DFT results

At the DFT-LDA level, SrCaTe2 (space group R3m) (remark: doubtful: it includes the strain energy of another functional's geometry) shows an energy relative to the P4/mmm structure of 50.83 meV/atom.
At the GGA-PBEsol level, Sr2Sc2Si2O (space group I4/mmm, no. 139) shows a bulk modulus of 63 GPa.
At the HISS level, C15 TaV2 (space group Fd-3m, no. 227) (-0.8% isotropic strain within the (111) plane) shows a computed band gap of 0.00 eV. When unstrained TaV2 (C-15, Fd-3m) is measured, the band gap is 0 eV (a metal, no gap).
According to r2SCAN+D3(BJ), PbHgBr2I2 (space group C2/m) has a lowest optical phonon at the zone centre (negative if imaginary) of 22.67 cm⁻¹.
According to HSE, KBeAs (space group P-6m2) (remark: without LO-TO splitting) has a highest zone-center phonon of 555 cm-1.
According to r2SCAN+D3(BJ), In5GaSe3S3 (space group P3m1, no. 156) (under biaxial strain of +2.25% in the (0001) plane, other dimensions fixed) has a mean distance to the nearest neighbour of 2.577 Å, a shortest distance from In to its first shell of neighbours of 2.550 Å and a longest distance from In to its first shell of neighbours of 2.803 Å.
At the r²SCAN level, In2AlN2Sb (space group P3m1, no. 156) (remark: without LO-TO splitting) shows a highest zone-center phonon of 604 cm-1.
At the GGA-PBEsol level, SrCaS4 (space group P2/c) shows a bulk modulus of 47 GPa.